Computed values

| Compound | Symmetry | Theory | Mean atomic volume [Å³/atom] |
|---|---|---|---|
| CoTlFr2F6 | No. 71 | r2SCAN+U | 20 |
| Y6Au5Zn | Cmmm | r²SCAN | 23 |
| V5TaS2 | No. 71 | r²SCAN | 14 |
| Cs2TlMg2F7 | I4/mmm | r²SCAN | 16 |
| YPdSn2 | P4/nmm | r²SCAN | 23 |
| Au6AgPd | No. 38 | r²SCAN | 17 |
| Al5PtY3 | No. 189 | r²SCAN | 21 |
| Rb2NaSc3F12 | R-3m | r²SCAN | 18 |